Task: estimate the r2SCAN+rVV10 result for restructured low-cristobalite SiO2(101) carrying NH2, after uptake of 1.2 HF nm⁻² (simulation cell with a 1.63 nm² cross-section parallel to the surface) (remark: the surface is metastable, as it has a lower form).
Answer: vacuum potential energy step change from the unmodified surface, relative to the deep-slab potential 0.33 eV

Task: estimate the RPBE//r2SCAN+rVV10 result for reconstructed hydroxylated hexagonal La2O3(0001) with OH groups after adsorption of 5.0 HF/nm² (simulation cell with a 1.20 nm² cross-section parallel to the surface) (remark: a rebuilt layer, which a real surface needn't reach).
Answer: vacuum potential energy step change from the unmodified surface, relative to the deep-slab potential 0.85 eV

Task: estimate the r2SCAN+rVV10 result for diamond(100)-(2×1), with one H on each dimer atom, after adsorbing 2.0 O per nm² (simulation cell with a 1.01 nm² cross-section parallel to the surface) (remark: a rebuilt layer, which a real surface needn't reach; this method missed its lab check on level shifts).
Answer: vacuum potential energy step change from the unmodified surface, relative to the deep-slab potential 0.32 eV

Task: estimate the rev-vdW-DF2//r2SCAN+rVV10 result for initially unpassivated GaN(10-10) with chlorine adsorbed to an areal density of 2.0 atoms/nm² (simulation cell with a 0.99 nm² cross-section parallel to the surface).
Answer: vacuum potential energy step change from the unmodified surface, relative to the deep-slab potential 0.95 eV

Q: What does rev-vdW-DF2//r2SCAN+rVV10 give for an originally bare rutile-type GeO2(110) slab with 1.9 O nm⁻² removed and 2 F added in place of each (simulation cell with a 1.07 nm² cross-section parallel to the surface) (remark: sensitive to the slab's thickness)?
A: The vacuum potential energy step change from the unmodified surface, relative to the deep-slab potential is 0.50 eV.

Task: estimate the rev-vdW-DF2//r2SCAN+rVV10 result for HCl-dosed m-HfO2(-111), initially clean, at an uptake of 3.1 HCl nm⁻² (simulation cell with a 1.31 nm² cross-section parallel to the surface) (remark: a rebuilt layer, which a real surface needn't reach).
Answer: vacuum potential energy step change from the unmodified surface, relative to the deep-slab potential 0.24 eV

Q: What does RPBE//r2SCAN+rVV10 give for fluorinated anatase TiO2(101), with 5.2 terminal F and 5.2 bridging F per nm², after adsorbing 1.7 HF per nm² (1.16 nm² cell) (remark: a rebuilt layer, which a real surface needn't reach)?
A: The vacuum potential energy step change from the unmodified surface, relative to the deep-slab potential is -0.80 eV.

Task: estimate the rev-vdW-DF2//r2SCAN+rVV10 result for a β-Si3N4(0001) slab functionalized with F (6.0 nm⁻²) and NH (6.0 nm⁻²), with HF subsequently adsorbed at 4.0 nm⁻² (simulation cell with a 1.50 nm² cross-section parallel to the surface) (remark: a rebuilt layer, which a real surface needn't reach).
Answer: vacuum potential energy step change from the unmodified surface, relative to the deep-slab potential -0.31 eV

Task: estimate the HSE06//r2SCAN+rVV10 result for the 4H-SiC(0001) surface with every top-layer Si capped by one H, after 1.0 H per nm² are exchanged for Cl (simulation cell with a 0.98 nm² cross-section parallel to the surface) (remark: on the hexagonally stacked one of this polytype's two terraces; r2SCAN+rVV10 missed its lab check on level shifts).
Answer: vacuum potential energy step change from the unmodified surface, relative to the deep-slab potential 0.17 eV

Q: What does RPBE//r2SCAN+rVV10 give for reconstructed SrO-terminated tetragonal SrTiO3(001) after hydroxylation, with bridging OH on two Sr and lattice OH, in which 1.7 OH per nm² have been replaced by Cl (simulation cell with a 1.21 nm² cross-section parallel to the surface)?
A: The vacuum potential energy step change from the unmodified surface, relative to the deep-slab potential is 1.37 eV.

Q: What does r2SCAN+rVV10 give for initially bare Si(111), with adatoms and rest atoms (2×2), after adsorbing 7.8 HCl per nm² (1.53 nm² cell) (remark: a rebuilt layer, which a real surface needn't reach; this method missed its lab check on level shifts)?
A: The vacuum potential energy step change from the unmodified surface, relative to the deep-slab potential is 0.63 eV.

Task: estimate the HSE06//r2SCAN+rVV10 result for monoclinic WO3 with 1.8 S-for-O substitutions per nm² on its originally clean (001) facet (simulation cell with a 1.08 nm² cross-section parallel to the surface).
Answer: vacuum potential energy step change from the unmodified surface, relative to the deep-slab potential -0.49 eV

Task: estimate the RPBE//r2SCAN+rVV10 result for initially bare amorphous Al2O3, after adsorbing 5.4 HCl per nm² (1.11 nm² cell) (remark: a rebuilt layer, which a real surface needn't reach; one patch of a glass that a learned potential made).
Answer: vacuum potential energy step change from the unmodified surface, relative to the deep-slab potential 0.81 eV

Q: What does rev-vdW-DF2//r2SCAN+rVV10 give for initially bare rutile SnO2(110), after adsorbing 2.3 HF per nm² (1.29 nm² cell) (remark: sensitive to the slab's thickness)?
A: The vacuum potential energy step change from the unmodified surface, relative to the deep-slab potential is 0.14 eV.

Q: What does rev-vdW-DF2//r2SCAN+rVV10 give for I-covered Ge(100) at 3.1 I atoms/nm², starting from the clean p(2×2) buckled-dimer surface (simulation cell with a 1.28 nm² cross-section parallel to the surface) (remark: r2SCAN+rVV10 missed its lab check on level shifts)?
A: The vacuum potential energy step change from the unmodified surface, relative to the deep-slab potential is 0.55 eV.

Q: What does HSE06//r2SCAN+rVV10 give for asymmetric-dimer Si0.5Ge0.5(100)-p(2×2) dosed from the pristine state to 0.8 adsorbed O per nm² (simulation cell with a 1.23 nm² cross-section parallel to the surface) (remark: a rebuilt layer, which a real surface needn't reach; one random arrangement of the alloy; r2SCAN+rVV10 missed its lab check on level shifts)?
A: The vacuum potential energy step change from the unmodified surface, relative to the deep-slab potential is 0.01 eV.

Q: What does r2SCAN+rVV10 give for initially unpassivated GaAs(110) with chlorine adsorbed to an areal density of 17.7 atoms/nm² (simulation cell with a 1.35 nm² cross-section parallel to the surface) (remark: a rebuilt layer, which a real surface needn't reach; this method missed its lab check on level shifts)?
A: The vacuum potential energy step change from the unmodified surface, relative to the deep-slab potential is 1.66 eV.

Q: What does rev-vdW-DF2//r2SCAN+rVV10 give for fluorinated MgO(111), with 13.1 bridging F per nm², after adsorbing 1.1 HF per nm² (0.92 nm² cell)?
A: The vacuum potential energy step change from the unmodified surface, relative to the deep-slab potential is 0.80 eV.

Task: estimate the r2SCAN+rVV10 result for initially unpassivated InP(110) with bromine adsorbed to an areal density of 10.9 atoms/nm² (simulation cell with a 1.47 nm² cross-section parallel to the surface) (remark: a rebuilt layer, which a real surface needn't reach; this method missed its lab check on level shifts).
Answer: vacuum potential energy step change from the unmodified surface, relative to the deep-slab potential 1.28 eV

Task: estimate the r2SCAN+rVV10 result for (111)-oriented bixbyite-phase Y2O3 with HBr adsorbed on its previously bare surface at an areal density of 4.6 nm⁻² (simulation cell with a 1.94 nm² cross-section parallel to the surface) (remark: a rebuilt layer, which a real surface needn't reach).
Answer: vacuum potential energy step change from the unmodified surface, relative to the deep-slab potential 1.02 eV

Q: What does HSE06//r2SCAN+rVV10 give for AlN(0001), with three F for every four top Al atoms, after replacing 2.0 N per nm² by 3 F each (1.00 nm² cell) (remark: a rebuilt layer, which a real surface needn't reach; the polar slab has an unscreened field)?
A: The vacuum potential energy step change from the unmodified surface, relative to the deep-slab potential is -0.42 eV.